[r2SCAN ΔSCF on r2SCAN+rVV10 geometries] clean p(2×2)-reconstructed Si0.5Ge0.5(100) surface with asymmetric dimers, surface Si atom (bonded to Si and 2 Ge, and to Cl of the adsorbate; 0.6 Å below the adsorbate-free surface's top heavy atom) beside intact adsorbed Si2Cl6, adsorbed at an areal density of 0.82/nm² (remark: its lab check passed, but had no case like this; one random arrangement of the alloy; at best metastable, as a reacted form is lower): Si 2p3/2 core ionization energy (relative to the vacuum level of the surface with no adsorbate, calibrated using one experimental peak) = 104.94 eV, E_B(Si 2p3/2) − E_B(substrate Si 2p3/2) = 0.73 eV, initial-state term of ΔE_B(Si 2p3/2) relative to the substrate line = 0.62 eV, Si 2p3/2 core-level shift from the substrate line (final-state part only) = 0.11 eV